Simulation summary

- wurtzite GaN (P63mc), Fe on Ga's site next to Si on Ga's site, charge +1, spin 5/2, about C1 symmetry, nucleus: Ga with 4 N at 1.95 Å, 3.2 Å from the atom with the most spin: DD-PBE0 on HSE06 geometries ⁶⁹Ga nuclear quadrupole coupling eQV_zz/h -2.08 MHz, Voronoi atomic spin population ρ 0.011 electrons
- monoclinic gallia, complex formed by a tin substitutional on gallium and a beryllium substitutional on gallium (Sn$_{Ga}$–Be$_{Ga}$), charge +1, spin 1/2, on the Ga site with 4 O at a mean 1.84 Å and the Ga site with 6 O at a mean 2.00 Å, about Cs symmetry, nucleus: Ga with 6 O at 1.92 to 2.10 Å, 2.1 Å from the atom with the most spin, mean of 2 alike: r²SCAN on HSE06 geometries ⁶⁹Ga nuclear quadrupole coupling eQV_zz/h 18.9 MHz, Voronoi atomic spin population ρ -0.007 electrons